DFT results

DFT-r2SCAN predicts that the (110) surface plane of zinc-blende aluminum nitride (15.6 Å film) has an ionization energy of 5.82 eV. When AlN (P63mc) is measured, the ionisation energy is 9.5 eV (air-exposed epitaxial film, unchanged after sputter and anneal, synchrotron ARUPS).
DFT-PBEsol gives AlWMo [I4mm] a DOS within ~0.2 eV of EF of 0.766 states/eV per atom and an average band velocity magnitude at EF of 3.551 10⁵ m/s.
DFT-PBEsol predicts that orthorhombic Sn₂NiAg₅ [Pmm2] has a volume per atom of 17.2 Å³/atom.
LAK gives the (010) surface plane of orthorhombic ordered Hf₀.₅Zr₀.₅O₂ [Pmmn] (7.1 Å film) an ionization energy of 6.21 eV.
DFT-PBEsol gives the (001) surface plane of orthorhombic iron monoboride (FeB) [Cmcm] (8.9 Å film) a surface energy of 3.45 J m⁻².
DFT (LDA) predicts that a silicon substitutional on aluminum (next to 3 As and 1 Sb) in rhombohedral ordered AlAs₀.₅Sb₀.₅ [R3m] (1 in 14) has a cell parameter a of 4.163 angstrom, a c lattice constant of 20.23 angstrom, a ⟨dNN⟩ (dopant site, 4-fold coordination) of 2.520 angstrom and a lattice volume change on a per-atom basis of 0.034 %.
PET-OMAD-S (machine-learned potential) gives orthorhombic ordered In₀.₅Al₀.₅N [Pmn2₁] a GH of 82.71 GPa, an E_Hill of 211.7 GPa, a Poisson's ratio from the Hill-averaged bulk and shear moduli of 0.280, a Vickers hardness predicted by an empirical model of 12.49 GPa, a polycrystalline P-wave velocity of 6.997 km s⁻¹ and a transverse elastic wave velocity in the polycrystal of 3.868 km s⁻¹.
PBE+D3(BJ) predicts that a 2D sheet of monoclinic HfSSe [Cm] (2 layers) has a theoretical bandgap of 0.62 eV.
SCC-DFTB (tight binding) gives elemental silver (Ag) a DOS within ~0.2 eV of EF of 0.337 states/eV per atom and an average band velocity magnitude at EF of 11.65 10⁵ m/s.
optB88-vdW predicts that the (112̄0) surface plane of rhombohedral ordered Ga₀.₈Al₀.₂As [R3m] (4.1 Å film) has an ionization energy of 5.29 eV.
DFT-r2SCAN gives the (100) surface plane of orthorhombic NiPdSi₂ [Pmn2₁] (6.8 Å film) a DOS within ~0.2 eV of EF of 0.380 states/eV per atom.
PET-OMat-S (machine-learned potential) predicts that rhombohedral Ti₃N₂ [R3̄c] has a volume per atom of 11.3 Å³/atom.